Task: estimate the B3LYP-D4/C-PCM with 12 explicit outer waters result for the [Y(H3SiO4)(OH)(H2O)6]⁺ cation in water (square antiprismatic, singlet, ligand bound by 1 O, protonated at O ×3; ligand, in any protonation state: silicate).
Answer: dav(Y–O_ligand) 2.246 Å, average yttrium–hydroxide bond distance 2.306 Å, mean yttrium–oxygen distance for inner-sphere water ligands 2.480 Å, number of solute–outer water hydrogen bonds with the solute as donor 12 and number of hydrogen bonds accepted from outer-sphere water molecules 7